Simulation summary

Al3Sc (Pm-3m), free-standing 0.72 nm thick (110) film, 5 atomic layers, both faces Al-terminated, with 4.2 Cl atoms/nm² adsorbed in an ordered layer on the top face, 300 K, current along [1-10] by PBEsol on rescaled r²SCAN geometries (remark: not checked against measurements) -> ballistic conductance per width (Fermi level shifted by -0.2 eV) 5.70 G₀/nm, ballistic conductance per width (Fermi level shifted by -0.1 eV) 5.48 G₀/nm, ballistic conductance per width (Fermi level shifted by +0.1 eV) 4.42 G₀/nm, ballistic conductance per width (Fermi level shifted by +0.2 eV) 4.12 G₀/nm
O_i point defect near the interface of a-HfO2 on a-InGaZn4O7, 4.3 Å into the amorphous HfO2 from interface 1, bonded to 2 Hf + 1 O at charge +2, bonded to 3 Hf at charge -2 by HSE06 (remark: one site in one model; not converged with the cell's size; this method missed its lab check) -> effective correlation energy U (charge +1) 0.43 eV, effective correlation energy U (charge 0) 1.39 eV, effective correlation energy U (charge -1) -1.09 eV
the reaction CH3C* → CH3* + C* on Ni-terminated δ-Ni2Si(100) (axes b < a < c) by r²SCAN+rVV10//rev-vdW-DF2 (remark: not checked against measurements) -> reaction energy (each species adsorbed separately) 0.70 eV
aniline adsorbed on β-Si3N4(0001) with 6.0 F and 6.0 NH per nm², coverage 0.67 per nm², intact by r²SCAN+rVV10 -> deformation energy of the surface 0.03 eV, deformation energy of the adsorbate 0.01 eV, interaction energy of the deformed adsorbate and surface -0.70 eV, nonlocal dispersion term of the adsorption energy -0.33 eV
the first transition state in the aqueous cleavage of the Si-Si bond of SiF-Si across the dimer of a nine-atom cage cut from Si(100) and capped with H (a cluster model of silicon) by F⁻, 3 further explicit waters, etchant at 1 mol/L, associative path; at this point: Si-F forms by B3LYP-D4/C-PCM -> Si-Si distance (bond to the leaving group) 2.370 Å, magnitude of the imaginary frequency 88 cm-1, Si-F distance (forming bond) 2.136 Å, angle between the forming bond and the bond to the leaving group 82 degrees
WSi2 (I4/mmm), free-standing 1.26 nm diameter [110] nanowire, 42 atoms per repeat, as W14Si28 by RPBE on rescaled r²SCAN geometries (remark: functionals differ widely on its moments; its moments gain little, and may vanish with more k-points) -> density of states at the Fermi level 0.525 states/(eV atom)
organosilicate glass (SiCOH) with one methyl group to each Si (modelled as Si22C22O33H66), reaction Si-O + H2 → Si-H + H-O of one molecule with one Si-O bond, at one 1.63 Å bond picked for a low product, with the attacked Si bonded to 3 O and 1 C, and the leaving O to 2 Si at an angle of 135° to the bond by rev-vdW-DF2 on r²SCAN+rVV10 geometries (remark: barely checked against measurements; the glass is a bond-switching model; probably about 0.2 eV too low, to judge by coupled cluster on molecules) -> transition-state energy (relative to the free gas and the empty glass) 2.45 eV, activation barrier (from the molecule's lowest state beside the bond) 2.09 eV
In-Ga-Zn oxide (amorphous, 4:2:3 metal atomic ratio), H atom (neighbours In at 1.88 Å (which has 5 O), Ga at 1.97 Å (4 O), Ga at 2.06 Å (4 O); nearest O at 2.43 and 2.44 Å) at interstitial H (charge -1; as H on metal; nearest metals In at 1.9 Å, Ga at 2.0 Å, Ga at 2.1 Å, Ga at 2.8 Å and Zn at 3.4 Å) by r2SCAN (remark: such values missed their lab check, which had only other elements; a learned potential made the glass; usually not the lowest form at this charge) -> quadrupole coupling C_Q of ²H -0.037 MHz, field-gradient asymmetry η 0.47
CrCl6³⁻ ion in water solution, octahedral, quartet by ωB97M-V/SMD//B3LYP-D4 with no outer waters -> HOMO energy -8.604 eV, LUMO energy (may be a diffuse state) 0.259 eV, continuum solvation energy -1494.3 kJ/mol, dipole moment (about the center of mass) 0.01 D
hafnon (HfSiO4), silicon-site aluminum, charge 0, spin 1/2, about Cs symmetry, nucleus: O with 1 Si at 1.63 Å and 2 Hf at 2.12 to 2.27 Å, 2.8 Å from the atom with the most spin, mean of 2 alike by HSE06 (remark: a lower, rearranged state exists) -> principal ¹⁷O hyperfine value (smallest in size) 0.49 MHz, principal ¹⁷O hyperfine value (middle in size) 0.60 MHz, principal ¹⁷O hyperfine value (largest in size) -9.32 MHz, core-polarization part of the isotropic ¹⁷O hyperfine coupling 2.48 MHz
the aqueous cleavage of the Si-O bond of Si(OH)3-OSiH3 (a cluster model of SiO2) by HF2⁻, 3 further explicit waters, etchant at 1 mol/L, associative path by ωB97M-V/C-PCM//B3LYP-D4 (remark: this method missed its lab check) -> Gibbs energy barrier at 25 °C (largest rise from the reactants or any minimum reached first) 46.0 kJ/mol, log10 of the Eyring rate per bond in s⁻¹ (25 °C, 1 mol/L of etchant) 4.7
bare Ge(100) slab with p(2×2) dimer buckling, N atom (in C2H6N; bonded to 2 C, and to Ge of the surface) of the adsorbed product of the step SiMe3(NMe2) → SiMe3* + NMe2*, coverage 0.78 per nm² by HSE06 ΔSCF on r²SCAN+rVV10 geometries (remark: not checked against measurements; the product may have lower forms) -> core-level N 1s binding-energy shift (relative to N bonded to 2 C and Si in gaseous SiMe3(NMe2)) -1.31 eV
outward diffusion of H at the ferromagnetic Co(0001) surface, 2.1 H atoms/nm², from its most stable site 2.15 to 4.3 Å deep to that up to 2.15 Å deep by r²SCAN+rVV10 on rescaled rev-vdW-DF2 geometries -> overall barrier (without zero-point energy) 0.74 eV
Al(Me-amd) adsorbed on Al/Rh-terminated RhAl(110), Me-amd: N,N'-dimethylacetamidinate by optB88-vdW//rev-vdW-DF2 (remark: the same calculation in rev-vdW-DF2 missed its lab check) -> formation energy (against Al(s), CH4(g), NH3(g) and H2(g)) 1.39 eV
AlMe3 adsorbed on α-quartz SiO2(0001) with 9.7 F per nm², coverage 0.70 per nm², reacted: split into AlC2H6F (with F from the surface, on F) and CH3 (on Si), 1 Al-C bond opened by HSE06-D3//r²SCAN+rVV10 (remark: not checked against measurements; counts from the monomer, though the vapour can be largely dimers; other products may be lower) -> reactive adsorption energy from the gas (negative if exothermic) -1.34 eV
InGaZnO4 (amorphous, quench rate = 3 K/ps), O atom (neighbours Ga at 1.90 Å (which has 3 O), Zn at 1.97 Å (4 O), In at 2.14 Å (5 O); 1.94 Å from the defect) at an O vacancy holding one H (charge -1; as H on metal; the missing O was bonded to 3 Ga; nearest metals Ga at 1.9 Å, Ga at 2.4 Å, Ga at 2.5 Å, Ga at 2.7 Å and Zn at 3.4 Å) by LAK on r²SCAN geometries (remark: such values missed their lab check; a learned potential made the glass; it may ionize in a larger cell; metals trap two of the electrons, and in HSE06 such forms are almost never as stable as charge +1; the sign means little, as η is near 1) -> quadrupole coupling C_Q of ¹⁷O 4.09 MHz, field-gradient asymmetry η 1
Al(acac) adsorbed on Mo(110), acac: acetylacetonate by rev-vdW-DF2 -> net Bader charge on the adsorbate -0.88 e, work function change on adsorption (one adsorbate per 1.12 nm²) -0.96 eV, highest harmonic wavenumber of the adsorbate 3064 cm-1
hydrogen interstitial near the interface of nitrided SiO2 on polar 4H-SiC surfaces, 1.9 Å into the amorphous SiO2 from interface 1, the Si face, (0001), of 4H-SiC against nitrided SiO2, bonded to 1 N at charge +1, bonded to 1 Si at charge -1 by HSE06 (remark: one site in one model; a metastable level; this method missed its lab check) -> vertical level above valence band of 4H-SiC (charge 0 to -1) 2.23 eV, relaxation energy after the vertical transition (charge 0 to -1) 1.45 eV, vertical level above valence band of 4H-SiC (charge -1 to 0) 0.05 eV, relaxation energy after the vertical transition (charge -1 to 0) 0.74 eV, mass-weighted displacement ΔQ between the charge states (0/-1) 2.1 amu^½ Å
gas-phase electron-impact dissociative ionization e + PO2 → PO⁺ + O + 2e by CCSD(T)//ωB97X-D3(BJ) (remark: not checked against measurements) -> thermochemical threshold energy at 0 K 13.46 eV
clean NiSi(010) (Pnma setting, b the shortest axis), surface Ni atom (bonded to 4 Si, and to Cl of the adsorbate; 0.2 Å above the adsorbate-free surface's top heavy atom; one of 2 alike) beside intact adsorbed SiCl4, coverage 0.89 per nm² by PBEsol ΔSCF on r²SCAN+rVV10 geometries (remark: its lab check passed, but had no case like this; the thin slab distorts; the surface is metastable, as it has a lower form; at best metastable, as a reacted form is lower) -> core-level Ni 2p3/2 binding-energy shift (relative to the substrate's own line) -0.83 eV
normal Ge-Ge bond near the interface between Ge(001) and GeO2, 1.1 Å into the Ge from interface 1, total charge 0, reaction: Ge-Ge + H2O → Ge-OH + H-Ge by r2SCAN (remark: one path at one site in one model; an end point may not be fully relaxed; not checked against measurements) -> forward barrier 2.53 eV, reverse barrier 1.00 eV, reaction energy (final less initial state) 1.53 eV
CaF2 (Fm-3m), interstitial N by HSE06 -> distance from the N atom to its nearest neighbour, F (charge +3) 1.36 Å, distance from the N atom to its nearest neighbour, F (charge +2) 1.36 Å, distance from the N atom to its nearest neighbour, F (charge +1) 1.38 Å, distance from the N atom to its nearest neighbour, F (charge 0) 1.44 Å, distance from the N atom to its nearest neighbour, F (charge -1) 2.48 Å, distance from the N atom to its nearest neighbour, Ca (charge -2) 2.28 Å
one Ru atom on defective free-standing monolayer 1H-MoS2 (a single V_S in the upper face) under 2% biaxial tension by r²SCAN+rVV10 (remark: this method missed its lab check) -> binding energy (at its deepest site, against the free atom, positive if bound) 5.01 eV, energy relative to the free atom (at the transition state for passing through) -1.78 eV, energy relative to bulk Ru (at its deepest site) 1.67 eV, energy relative to bulk Ru (at the transition state for passing through) 4.89 eV, energy relative to an adatom on the pristine sheet (at its deepest site) -2.04 eV, energy relative to an adatom on the pristine sheet (at the transition state for passing through) 1.19 eV
ordered Ga0.125Al0.875N (Cm), tantalum interstitial, an ordered alloy by G₀W₀@r²SCAN + r²SCAN relaxation energies (remark: a lower state may be missing; spin-orbit coupling matters here, and is left out; less sure for a partly filled d or f shell; an unsure finite-size correction; the host's gap may be too narrow; the guest may have taken a host atom's site; not converged with the cell's size; not checked against measurements) -> transition level above valence band (+5/+4) 1.44 eV